formula  symmetry  method  remark  result
Be  P6_3/mmc  r²SCAN  doubtful  electronic density of states near the Fermi level (within about 0.2 eV) 0.056 states/eV per atom
O4 Si1 Sn1  P321  LDA  -  volume per atom 19.2 Å³/atom